DFT-PBEsol predicts that a L12 YPd3(221) slab (Pm-3m) has a work function φ of 4.02 eV. HSEsol predicts that wurtzite-stannite Cu2ZnSiSe4 has a formation energy from the elements of -0.56 eV/atom. r²SCAN+rVV10 predicts that a ZrCoGa5(113) slab (P4/mmm) (no spin) has a work function φ of 4.39 eV. DFT-PBEsol gives UCo2 (Fd-3m) a magnetic moment per atom of 0.20 μB/atom.